{"compound": "cubic TiC", "space_group": "Fm-3m", "system": "vacancy-assisted gold migration, substitutional on the C site, paired with V_C", "method": "optB86b-vdW on r2SCAN geometries", "remark": "the same calculation in r2SCAN missed its lab check", "Q at fixed vacancy concentration [eV]": 3.01}
{"compound": "gaseous AlF3", "system": "name: aluminium trifluoride", "method": "CCSD(T)//ωB97X-D3(BJ)", "remark": "not checked against measurements", "E(neutral) − E(anion) with both at the neutral equilibrium geometry [eV]": 0.13, "electron affinity E(optimized neutral) − E(optimized anion) [eV]": 0.92, "vertical electron detachment energy of the anion [eV]": 2.10}
{"compound": "surface reaction Ta(NH)Cl2* → TaCl2* + NH* on the N termination of ε-phase TaN(10-11)", "method": "rev-vdW-DF2", "remark": "this method missed its lab check; the saddle has no imaginary mode on a rigid slab; the barrier may be far too high, as the path may not begin at the reactant's lowest pose", "forward barrier E_a,fwd, referenced to the adsorbed reactant [eV]": 0.93}
{"compound": "HCl/hydroxylated m-HfO2(-111), OH density 2.3 nm⁻² terminal and 2.3 nm⁻² bridging", "system": "molecular adsorption, coverage 0.76 nm⁻²", "method": "r2SCAN+rVV10", "remark": "at best metastable, as a reacted form is lower in r2SCAN+rVV10", "E_def,surf [eV]": 0.12, "adsorbate preparation energy [eV]": 0.02, "interaction energy of the deformed adsorbate and surface [eV]": -0.75, "E_ads,nl (nonlocal dispersion part of the adsorption energy) [eV]": -0.17, "zero-point energy change upon adsorption (ΔZPE) [eV]": 0.06, "maximum harmonic frequency of the adsorbate [1/cm]": 2459}
{"compound": "wurtzite AlN", "space_group": "P63mc", "system": "N_{i} defect, charge +1, spin 1, about Cs symmetry, nucleus: Al with 4 N at 1.84 to 1.89 Å, 1.89 Å from the atom with the most spin, mean of 2 alike", "method": "r2SCAN on HSE06 geometries", "remark": "the isotropic part lacks core polarization", "²⁷Al isotropic hyperfine coupling constant [MHz]": 22.6, "axial hyperfine coupling constant b of ²⁷Al with A∥ = a + 2b [MHz]": 4.28}
{"compound": "reaction AlCpI2* → AlCpI* + I* on Al/Rh-terminated RhAl(110)", "method": "harmonic transition-state theory on rev-vdW-DF2", "remark": "this method missed its lab check on barriers; the barrier may be far too high, as the path may not begin at the reactant's lowest pose; no saddle, as the path falls straight to the products; further bonds break past the saddle", "log10 k_fwd (s⁻¹) at 200 °C": 8.7, "log10 k_fwd (s⁻¹) at 300 °C": 9.8, "log10 k_fwd (s⁻¹) at 400 °C": 10.5, "log10 of the site-normalized backward rate constant in s⁻¹ at unit coverages, 300 °C": 5.1, "base-10 logarithm of the reactive sticking coefficient at 300 °C": 0.0}
{"compound": "RuAl", "space_group": "Pm-3m", "system": "free-standing 1.04 nm thick (100) film, 7 atomic layers, both faces Al-terminated, with 5.6 F atoms/nm² adsorbed in an ordered layer on the top face", "method": "r²SCAN", "adsorbate height h_F measured from the film's topmost atom [angstrom]": 1.68, "minimum distance between adsorbed F and its nearest Al neighbor [angstrom]": 1.68}
{"compound": "one Ni atom replacing one Al atom 5.3 Å under the Al-terminated (110) face of Al3Ta", "method": "RPBE on rescaled rev-vdW-DF2 geometries", "remark": "the same calculation in rev-vdW-DF2 missed its lab check on pure metals", "substitutional formation energy referenced to ferromagnetic solid Ni and to solid Al [eV]": 0.18}
{"compound": "the gas-phase dissociative ionization e⁻ + AlMe3(CO) → AlMe2(CO)⁺ + CH3 + 2 e⁻", "method": "B2GP-PLYP-D3(BJ)//ωB97X-D3(BJ)", "remark": "not checked against measurements", "thermodynamic threshold (T = 0 K) [eV]": 9.14}
{"compound": "the gas-phase dissociative ionization e⁻ + InH2Br → InHBr + H⁺ + 2 e⁻", "method": "B2GP-PLYP-D3(BJ)//ωB97X-D3(BJ)", "remark": "not checked against measurements", "thermodynamic threshold (T = 0 K) [eV]": 16.37}
{"compound": "Si(100)-(2×1) surface with every surface dimer terminated by one H per atom", "system": "etch step (*Si)2(*SiH)SiF + HF(g) + HF(g) → (*Si)2SiF2 + *SiH2 + HF(g) (HF breaking the Si-Si dimer bond, with a second HF as the proton's relay), 1.18 nm^2 surface supercell", "method": "r2SCAN+rVV10", "remark": "not checked against measurements; a better way to the gas may need less; other bonds change too; the product probably lies well above its usual form", "desorption energy (E_des) of the gas-phase product [eV]": 0.31}
{"compound": "first transition state in the aqueous cleavage of the Y-O bond of Y(OH)2(H2O)-OSi(OH)3 (a cluster model of a silicate of Y) by HF with H3O⁺", "system": "3 further explicit waters, etchant at 1 mol/L, its parts already together, a path on which the metal first binds the new group; at this point: Y-F forms", "method": "ωB97M-V/SMD//B3LYP-D4", "Y-O Wiberg bond order (bond to the leaving group)": 0.59, "IAO charge on the central Y atom [e]": 1.56, "IAO-derived partial atomic charge on the O being displaced [e]": -0.98, "Wiberg index for the partially formed Y-F bond": 0.11}